We ran r2SCAN on Mo4WAl [C2/m] (+1% biaxial strain in the (001) plane) and found that its volume is 15.7 Å³ per atom.
When SnMoSe4 [Cm] is calculated with vdW-DF-cx, the density of states within about 0.2 eV of the Fermi level is 0.456 states/eV per atom.